rev-vdW-DF2 run on the reaction MoH2(EtCp)2(g) + 2 NH3(g) → Mo(s) + 6 C2H4(g) + 2 HCN(g) (remark: this method missed its lab check, putting depositions too far uphill) finished: reaction energy (electronic) = 6.58 eV, reaction free energy ΔG(T = 200 °C, pi = 1 bar for each gas) = 2.01 eV, reaction free energy ΔG(T = 300 °C, pi = 1 bar for each gas) = 1.14 eV, reaction free energy ΔG(T = 400 °C, pi = 1 bar for each gas) = 0.29 eV
RPBE//rev-vdW-DF2 run on reaction RuCp2(g) + CH3CH(CH3)OH(g) → Ru(s) + 2 CpH(g) + CH3C(CH2)OH(g) (remark: this method missed its lab check, putting depositions too far uphill) finished: reaction energy (electronic) = 1.13 eV, reaction free energy ΔG(T = 200 °C, pi = 1 bar for each gas) = 0.09 eV, reaction free energy ΔG(T = 300 °C, pi = 1 bar for each gas) = -0.11 eV, reaction free energy ΔG(T = 400 °C, pi = 1 bar for each gas) = -0.30 eV